Computed values

CuBC₄N₄ [P4̄3m], Ga incorporated on the B sublattice (Ga_{B}), 1 out of 4 | DD-r2SCANH | calculated widest gap near the Fermi level 6.137 eV | calculated gap between filled and empty levels 6.137 eV
Pb₄S₂SeTe [P4mm], I incorporated on the Te sublattice (I_{Te}), 1 out of 4 | r2SCAN | calculated widest gap near the Fermi level 0.760 eV | calculated gap between filled and empty levels 0.000 eV